## ZrTiTa2Mo6 [Amm2]
EAM (force field) results
isotropic shear modulus μ (Hill approximation): 87.07 GPa
E_VRH: 230.3 GPa
Γ-point frequency of the computational cell's topmost phonon branch: 338.9 cm⁻¹
excess enthalpy over a mechanical mixture of Fmm2 TiTaMo3 and Fmm2 ZrTaMo3: -27.37 meV/atom
Hill-averaged Poisson ratio: 0.323
aggregate compressional wave velocity V_P: 5.569 km s⁻¹

## Hf2NbCN2 [#107]
PET-OMat-S (machine-learned potential) results
isotropic shear modulus μ (Hill approximation): 148.4 GPa
E_VRH: 373.4 GPa
elastic modulus C11: 452.9 GPa
elastic modulus C12: 203.9 GPa
elastic modulus C13: 126.6 GPa
elastic modulus C33: 492.6 GPa

## HfTaMoRu [#99]
SevenNet-l3i5 (machine-learned potential) results
isotropic shear modulus μ (Hill approximation): 31.53 GPa
E_VRH: 89.37 GPa
elastic modulus C11: 253.4 GPa
elastic modulus C12: 177.4 GPa
elastic modulus C13: 154.4 GPa
elastic modulus C33: 184.3 GPa

## NbTaAl10 [#149]
PET-OMat-S (machine-learned potential) results
isotropic shear modulus μ (Hill approximation): 77.13 GPa
E_VRH: 186.4 GPa
elastic modulus C11: 190.8 GPa
elastic modulus C12: 53.92 GPa
elastic modulus C13: 64.83 GPa
elastic modulus C33: 212.7 GPa

## ZrHf2S2Se4 [#156]
PET-OMat-S+D3(BJ) (machine-learned potential) results
isotropic shear modulus μ (Hill approximation): 28.46 GPa
E_VRH: 69.43 GPa
elastic modulus C11: 124.9 GPa
elastic modulus C12: 28.78 GPa
elastic modulus C13: 12.89 GPa
elastic modulus C33: 51.51 GPa

## Sr6Te3S2Se [#5]
PET-OMAD-S (machine-learned potential) results
isotropic shear modulus μ (Hill approximation): 25.55 GPa
E_VRH: 63.47 GPa
Γ-point frequency of the computational cell's topmost phonon branch: 208.6 cm⁻¹
excess enthalpy over a mechanical mixture of C2/m Sr6S5Se and C2/m Sr6Te5Se: 31.80 meV/atom
Hill-averaged Poisson ratio: 0.242
aggregate compressional wave velocity V_P: 4.045 km s⁻¹

## IrRuCuAl [#216]
MACE-MPA-0 (machine-learned potential) results
isotropic shear modulus μ (Hill approximation): 95.75 GPa
E_VRH: 249.4 GPa
elastic modulus C11: 303.3 GPa
elastic modulus C12: 163.7 GPa
elastic modulus C44: 118.3 GPa
Hill-averaged Poisson ratio: 0.302

## ScCu4In [#216]
GGA-PBEsol results
isotropic shear modulus μ (Hill approximation): 67.29 GPa
E_VRH: 172.1 GPa
elastic modulus C11: 203.3 GPa
elastic modulus C12: 92.86 GPa
elastic modulus C44: 76.81 GPa
Hill-averaged Poisson ratio: 0.279

## SrTeO4 [R-3m]
MACE-MPA-0 (machine-learned potential) results
remark: doubtful: the cell is unstable against strain in DFT
isotropic shear modulus μ (Hill approximation): 38.97 GPa
E_VRH: 105.1 GPa
elastic modulus C11: 158.7 GPa
elastic modulus C12: 126.1 GPa
elastic modulus C13: 70.00 GPa
elastic modulus C33: 191.2 GPa

## MgAl2SnO6 [#164]
rVV10 results
isotropic shear modulus μ (Hill approximation): 58.98 GPa
E_VRH: 145.2 GPa
elastic modulus C11: 282.8 GPa
elastic modulus C12: 94.43 GPa
elastic modulus C13: 47.79 GPa
elastic modulus C33: 70.20 GPa

## TiMo3Ga2C2 [#156]
SevenNet-l3i5 (machine-learned potential) results
isotropic shear modulus μ (Hill approximation): 65.61 GPa
E_VRH: 175.8 GPa
elastic modulus C11: 257.3 GPa
elastic modulus C12: 127.3 GPa
elastic modulus C13: 150.5 GPa
elastic modulus C33: 286.1 GPa

## Y4P3Sb [#65]
PET-OMat-S (machine-learned potential) results
isotropic shear modulus μ (Hill approximation): 47.80 GPa
E_VRH: 118.4 GPa
Hill-averaged Poisson ratio: 0.238
aggregate compressional wave velocity V_P: 5.362 km s⁻¹
transverse sound velocity v_t of the polycrystalline aggregate: 3.143 km s⁻¹
θ_D from elastic constants: 357.4 K

## ZrPt3S8 [#164]
DFT-LDA results
isotropic shear modulus μ (Hill approximation): 30.58 GPa
E_VRH: 76.29 GPa
elastic modulus C11: 158.2 GPa
elastic modulus C12: 56.72 GPa
elastic modulus C13: 33.05 GPa

## ScIr3Al2 [#123]
PET-MAD-S 1.6 (machine-learned potential) results
isotropic shear modulus μ (Hill approximation): 105.4 GPa
E_VRH: 268.9 GPa
elastic modulus C11: 323.0 GPa
elastic modulus C12: 121.9 GPa
elastic modulus C13: 147.9 GPa
elastic modulus C33: 313.8 GPa

## Sr3TaN3 [#63]
GGA-PBEsol results
isotropic shear modulus μ (Hill approximation): 38.45 GPa
E_VRH: 98.41 GPa
Hill-averaged Poisson ratio: 0.280
aggregate compressional wave velocity V_P: 4.622 km s⁻¹
transverse sound velocity v_t of the polycrystalline aggregate: 2.557 km s⁻¹

## LaSc5Al4 [#123]
PET-OMat-S (machine-learned potential) results
isotropic shear modulus μ (Hill approximation): 31.41 GPa
E_VRH: 79.67 GPa
elastic modulus C11: 77.14 GPa
elastic modulus C12: 50.10 GPa
elastic modulus C13: 51.02 GPa
elastic modulus C33: 61.75 GPa

## TaAlW6 [#123]
GGA-PBEsol results
isotropic shear modulus μ (Hill approximation): 102.8 GPa
E_VRH: 273.9 GPa
elastic modulus C11: 424.2 GPa
elastic modulus C12: 180.8 GPa
elastic modulus C13: 216.3 GPa
elastic modulus C33: 385.6 GPa

## Hf2RhAl3 [#166]
MACE-MPA-0 (machine-learned potential) results
isotropic shear modulus μ (Hill approximation): 79.37 GPa
E_VRH: 199.7 GPa
elastic modulus C11: 233.8 GPa
elastic modulus C12: 84.86 GPa
elastic modulus C13: 90.19 GPa
elastic modulus C33: 241.7 GPa

## Ca2Pt3Sn [#166]
SevenNet-l3i5 (machine-learned potential) results
isotropic shear modulus μ (Hill approximation): 35.99 GPa
E_VRH: 97.73 GPa
elastic modulus C11: 166.7 GPa
elastic modulus C12: 83.82 GPa
elastic modulus C13: 85.74 GPa
elastic modulus C33: 188.8 GPa

## Fe3TiSi2 [#164]
PET-OMAD-S (machine-learned potential) results
isotropic shear modulus μ (Hill approximation): 133.5 GPa
E_VRH: 335.8 GPa
Γ-point frequency of the computational cell's topmost phonon branch: 355.9 cm⁻¹
excess enthalpy over a mechanical mixture of Pm-3m FeSi and Pm-3m FeTi: -175.2 meV/atom
Hill-averaged Poisson ratio: 0.258
aggregate compressional wave velocity V_P: 7.682 km s⁻¹

## CsBaCO3F [P-6m2]
SevenNet-l3i5 (machine-learned potential) results
isotropic shear modulus μ (Hill approximation): 14.96 GPa
E_VRH: 39.27 GPa
elastic modulus C11: 61.65 GPa
elastic modulus C12: 32.14 GPa
elastic modulus C13: 16.53 GPa
elastic modulus C33: 62.25 GPa

## Ba4Li3AgP4 [#44]
MACE-MPA-0 (machine-learned potential) results
isotropic shear modulus μ (Hill approximation): 26.48 GPa
E_VRH: 66.54 GPa
Γ-point frequency of the computational cell's topmost phonon branch: 319.7 cm⁻¹
excess enthalpy over a mechanical mixture of P63/mmc BaAgP and P63/mmc BaLiP: -0.597 meV/atom
Hill-averaged Poisson ratio: 0.256
aggregate compressional wave velocity V_P: 4.328 km s⁻¹

## In2SbTe [P4/mmm]
PET-OMAD-S (machine-learned potential) results
isotropic shear modulus μ (Hill approximation): 21.46 GPa
E_VRH: 56.17 GPa
elastic modulus C11: 72.66 GPa
elastic modulus C12: 52.36 GPa
elastic modulus C13: 21.06 GPa
elastic modulus C33: 106.7 GPa

## Hf4Pt4ZnHg3 [#2]
MACE-MPA-0 (machine-learned potential) results
remark: doubtful: it relaxed to a cell whose proportions differ from the given one's by over 8%
isotropic shear modulus μ (Hill approximation): 31.88 GPa
E_VRH: 87.88 GPa
Γ-point frequency of the computational cell's topmost phonon branch: 148.3 cm⁻¹
excess enthalpy over a mechanical mixture of Cmcm HfPtZn and Cmcm HfPtHg: 11.05 meV/atom
Hill-averaged Poisson ratio: 0.378
aggregate compressional wave velocity V_P: 3.209 km s⁻¹

## Ba2RuGaO6 [#225]
MACE-MPA-0 (machine-learned potential) results
remark: not the ground state
isotropic shear modulus μ (Hill approximation): 68.38 GPa
E_VRH: 176.1 GPa
elastic modulus C11: 201.8 GPa
elastic modulus C12: 106.6 GPa
elastic modulus C44: 87.21 GPa
Hill-averaged Poisson ratio: 0.288

## LaLuP2 [#123]
PET-MAD-S 1.6 (machine-learned potential) results
isotropic shear modulus μ (Hill approximation): 55.86 GPa
E_VRH: 137.4 GPa
elastic modulus C11: 155.1 GPa
elastic modulus C12: 75.25 GPa
elastic modulus C13: 25.50 GPa
elastic modulus C33: 201.6 GPa

## Ti2HfCN2 [#139]
PET-OMAD-S (machine-learned potential) results
isotropic shear modulus μ (Hill approximation): 167.3 GPa
E_VRH: 412.2 GPa
elastic modulus C11: 463.3 GPa
elastic modulus C12: 182.4 GPa
elastic modulus C13: 103.4 GPa
elastic modulus C33: 604.6 GPa

## Lu2SSeH2 [#164]
MACE-MPA-0+D3(BJ) (machine-learned potential) results
isotropic shear modulus μ (Hill approximation): 76.25 GPa
E_VRH: 182.1 GPa
elastic modulus C11: 209.4 GPa
elastic modulus C12: 57.31 GPa
elastic modulus C13: 45.56 GPa
elastic modulus C33: 180.2 GPa

## ScBiV2O8 [I-4m2]
PET-OMat-S (machine-learned potential) results
isotropic shear modulus μ (Hill approximation): 42.21 GPa
E_VRH: 113.9 GPa
Γ-point frequency of the computational cell's topmost phonon branch: 878.8 cm⁻¹
excess enthalpy over a mechanical mixture of I41/amd BiVO4 and I41/amd ScVO4: 30.32 meV/atom
Hill-averaged Poisson ratio: 0.349
aggregate compressional wave velocity V_P: 6.072 km s⁻¹

## Sr2SnS3 [#15]
GGA-PBEsol results
isotropic shear modulus μ (Hill approximation): 28.59 GPa
E_VRH: 72.33 GPa
Hill-averaged Poisson ratio: 0.265
aggregate compressional wave velocity V_P: 4.637 km s⁻¹
transverse sound velocity v_t of the polycrystalline aggregate: 2.622 km s⁻¹
θ_D from elastic constants: 293.2 K

## PbZnSeTe [Cc]
PET-OMAD-S (machine-learned potential) results
isotropic shear modulus μ (Hill approximation): 13.25 GPa
E_VRH: 35.08 GPa
Hill-averaged Poisson ratio: 0.324
aggregate compressional wave velocity V_P: 2.686 km s⁻¹
transverse sound velocity v_t of the polycrystalline aggregate: 1.371 km s⁻¹
θ_D from elastic constants: 150.2 K

## BaWF6 [#225]
DFT-LDA results
isotropic shear modulus μ (Hill approximation): 17.88 GPa
E_VRH: 48.87 GPa
elastic modulus C11: 162.5 GPa
elastic modulus C12: 10.12 GPa
elastic modulus C44: 2.37 GPa
Hill-averaged Poisson ratio: 0.366